{"formula": "the reaction CH3OH* → CH3O* + H* on Ir(211) precovered with 12.8 F per nm²", "case": "1.09 nm² cell", "xc": "RPBE//rev-vdW-DF2", "remark": "the barrier may be far too high, as the path may not begin at the reactant's lowest pose", "E_a from the adsorbed reactant [eV]": 2.30, "transition-state destabilization relative to the clean surface, both energies referenced to the gas (positive = less stable) [eV]": 0.97}
{"formula": "loss of a C atom from CCHCHC* to the Rh(100) surface, leaving CHCHC* + C*", "xc": "RPBE//rev-vdW-DF2", "E_a from the adsorbed reactant [eV]": 1.38}
{"formula": "*CH3CC → *CH2CC + *H on the Hf/N-terminated HfN(100) facet", "xc": "rev-vdW-DF2", "remark": "this method missed its lab check", "E_a from the adsorbed reactant [eV]": 1.06}
{"formula": "reaction Al(C2H5)(hfac)* → Al(hfac)* + C2H5* on Al/Cu-terminated θ-CuAl2(101)", "case": "hfac: hexafluoroacetylacetonate", "xc": "r2SCAN+rVV10//rev-vdW-DF2", "remark": "the same calculation in rev-vdW-DF2 missed its lab check", "E_a from the adsorbed reactant [eV]": 0.69}
{"formula": "reaction MoH2Cp2* → MoH2(cyclo[CCHCHCHCH])(Cp)* + H* on Si-terminated tetragonal MoSi2(112) precovered with 4.8 CH3 per nm²", "case": "lateral cell area: 1.65 nm²", "xc": "rev-vdW-DF2", "remark": "this method missed its lab check on clean surfaces' barriers", "E_a from the adsorbed reactant [eV]": 1.55, "saddle-point energy with respect to the gaseous reactant [eV]": 1.11}
{"formula": "*SiF2N(CH3)2 → *SiFN(CH3)2 + *F on the Si/Ti-terminated Ti5Si3(0001) facet", "xc": "optB88-vdW//rev-vdW-DF2", "remark": "the same calculation in rev-vdW-DF2 missed its lab check; the program warned about an electronic state; the barrier may be too low, as DFT didn't follow the whole path", "E_a from the adsorbed reactant [eV]": 0.56}
{"formula": "elementary step (CH3)2NNH2* → N(CH3)2* + NH2* over Mo(110) in the presence of 3.6 preadsorbed PF3 species per nm²", "case": "lateral cell area: 1.12 nm²", "xc": "r2SCAN+rVV10//rev-vdW-DF2", "remark": "the same calculation in rev-vdW-DF2 missed its lab check on clean surfaces' barriers", "E_a from the adsorbed reactant [eV]": 0.57, "transition-state destabilization relative to the clean surface, both energies referenced to the gas (positive = less stable) [eV]": -0.31}
{"formula": "reaction CNH2* → CNH* + H* on Al-terminated D023-ZrAl3(110)", "xc": "RPBE//rev-vdW-DF2", "E_a from the adsorbed reactant [eV]": 1.40}
{"formula": "*AlH3Cl → *AlH2Cl + *H on NiAl(100) (Al-terminated)", "xc": "r2SCAN+rVV10//rev-vdW-DF2", "remark": "the same calculation in rev-vdW-DF2 missed its lab check", "E_a from the adsorbed reactant [eV]": 0.41}
{"formula": "adsorbed CHCHCCC splitting into adsorbed CHCHC and C2 on the η2-CuAl(001) slab (Al/Cu-terminated, axes b < c < a)", "xc": "RPBE//rev-vdW-DF2", "remark": "the surface itself rearranges", "E_a from the adsorbed reactant [eV]": 1.82}
{"formula": "*CHNHC → *CHNC + *H on the Co/Si-terminated CoSi2(110) facet", "xc": "RPBE//rev-vdW-DF2", "E_a from the adsorbed reactant [eV]": 0.68}
{"formula": "the reaction Ru(EtCp)2* → Ru(cyclo[C(CH2CH3)CCHCHCH])(EtCp)* + H* on Ru(10-15) precovered with 5.9 CO per nm²", "case": "1.69 nm² cell", "xc": "optB88-vdW//rev-vdW-DF2", "remark": "the same calculation in rev-vdW-DF2 missed its lab check on clean surfaces' barriers; an adsorbate's ring lies on the surface, and has nearly left its metal; the barrier may be too low, as DFT didn't follow the whole path", "E_a from the adsorbed reactant [eV]": 0.17}
{"formula": "the reaction SiH3N(CH3)2* → N(CH3)2* + SiH3* on Si-terminated Mo3Si(110) precovered with 7.4 Br per nm²", "case": "1.35 nm² cell", "xc": "rev-vdW-DF2", "remark": "this method missed its lab check on clean surfaces' barriers", "E_a from the adsorbed reactant [eV]": 3.20, "saddle-point energy with respect to the gaseous reactant [eV]": 2.78}
{"formula": "the reaction Ni(tmeda)Cl* → NiCl* + tmeda* on Ni/Si-terminated NiSi(010) (axes b < a < c)", "case": "tmeda: tetramethylethylenediamine", "xc": "optB88-vdW//rev-vdW-DF2", "remark": "the same calculation in rev-vdW-DF2 missed its lab check; the saddle has no imaginary mode on a rigid slab; the surface itself rearranges", "E_a from the adsorbed reactant [eV]": 0.54}
{"formula": "elementary step SiH3Cl* → SiH3* + Cl* on the Si termination of NbSi2(10-12) at 16.3 nm⁻² F precoverage", "case": "lateral cell area: 1.53 nm²", "xc": "rev-vdW-DF2", "remark": "this method missed its lab check on clean surfaces' barriers; the surface itself rearranges; an adsorbed state may be short-lived; it may split as it lands; the layer has a lower arrangement that the search missed; the barrier may be too high, as the path starts above the reactants' lowest state; the saddle has no imaginary mode on a rigid slab; the layer rearranges into a higher form than its reference, and a lower one may exist; may include a further rebuilding of the surface", "E_a from the adsorbed reactant [eV]": 3.41}
{"formula": "the reaction Ni(Cp)* → Ni* + (Cp)* on Al-terminated Ni2Al3(10-11)", "xc": "optB88-vdW//rev-vdW-DF2", "remark": "the same calculation in rev-vdW-DF2 missed its lab check; a much lower path may exist", "E_a from the adsorbed reactant [eV]": 1.36}
{"formula": "elementary step SiH2Cl2* → SiHCl2* + H* on CoSi(100) (Co/Si termination, Si precoverage 13.7 nm⁻²)", "case": "lateral cell area: 1.17 nm²", "xc": "rev-vdW-DF2", "remark": "this method missed its lab check on clean surfaces' barriers", "E_a from the adsorbed reactant [eV]": 0.45, "reverse activation energy relative to the separately adsorbed products [eV]": 1.43, "saddle-point energy with respect to the gaseous reactant [eV]": 0.04}
{"formula": "the reaction Ru(acac)2(CO)* → Ru(acac)2* + CO* on Al/Ru-terminated RuAl(110)", "case": "acac: acetylacetonate", "xc": "RPBE//rev-vdW-DF2", "remark": "the barrier may be too low, as DFT didn't follow the whole path", "E_a from the adsorbed reactant [eV]": 0.63}
{"formula": "surface reaction CH3N(C)CH(O)CHN(C)CH3_ads → CH3N(C)CHCHO_ads + CH3NC_ads over Co(0001)", "xc": "optB88-vdW//rev-vdW-DF2", "remark": "the same calculation in rev-vdW-DF2 missed its lab check", "E_a from the adsorbed reactant [eV]": 0.35}
{"formula": "SiI2CH3* → SiICH3* + I* step on ZrSi2(021) with Si termination and axes c < a < b", "xc": "optB88-vdW//rev-vdW-DF2", "remark": "the same calculation in rev-vdW-DF2 missed its lab check", "E_a from the adsorbed reactant [eV]": 0.31}
{"formula": "the reaction CH3OH* → CH3* + OH* on Si/Ti-terminated C54-TiSi2(131) (axes a < b < c)", "xc": "r2SCAN+rVV10//rev-vdW-DF2", "remark": "the same calculation in rev-vdW-DF2 missed its lab check", "E_a from the adsorbed reactant [eV]": 1.30, "saddle-point energy with respect to the gaseous reactant [eV]": -0.14}
{"formula": "decomposition of SiHI2* to SiHI* + I* on Ru/Si-terminated RuSi(110) in the CsCl structure type, preloaded with 14.4 Si/nm²", "case": "lateral cell area: 0.97 nm²", "xc": "r2SCAN+rVV10//rev-vdW-DF2", "remark": "the same calculation in rev-vdW-DF2 missed its lab check on clean surfaces' barriers", "E_a from the adsorbed reactant [eV]": 0.28, "transition-state destabilization relative to the clean surface, both energies referenced to the gas (positive = less stable) [eV]": 1.32}
{"formula": "SiI2CH3(ads) → CH3(ads) + SiI2(ads) on ScSi(010) (Sc/Si termination, cell axes c < a < b)", "xc": "r2SCAN+rVV10//rev-vdW-DF2", "remark": "the same calculation in rev-vdW-DF2 missed its lab check; only an estimate, as no saddle converged; a reactant or product has no intact minimum; further bonds break past the saddle", "E_a from the adsorbed reactant [eV]": 0.45}
{"formula": "reaction Ni(CH3NC(CH3)NCH2)(Me-amd)* → Ni(Me-amd)* + CH3NC(CH3)NCH2* on Ni(111)", "case": "Me-amd: N,N'-dimethylacetamidinate", "xc": "RPBE//rev-vdW-DF2", "remark": "the barrier may be too low, as DFT didn't follow the whole path; DFT didn't follow the whole path", "E_a from the adsorbed reactant [eV]": 0.55}